Calculated properties

Task: estimate the r²SCAN ΔSCF on r²SCAN+rVV10 geometries result for a surface Ge atom (bonded to 2 Ge, and to O of the adsorbate; 0.8 Å below the adsorbate-free surface's top heavy atom) beside reacted N2O (split into N2 (with no bond to the surface) and O (on Ge)) on adsorbate-free Ge(100) with buckled Ge-Ge dimers in a p(2×2) arrangement (at a coverage of 0.78/nm²) (remark: a 3p hole stands in for the 3d one; other products may be lower; less sure, as electrons probably drifted into a level that the hole pulls down).
Answer: Ge 3d5/2 core-electron binding energy (CEBE) from the adsorbate-free substrate's vacuum level on a scale anchored to one measured line 34.46 eV, binding energy offset of the germanium 3d5/2 photoemission peak from the substrate's own peak 0.66 eV and final-state contribution to the Ge 3d5/2 core-level shift relative to the substrate peak -0.03 eV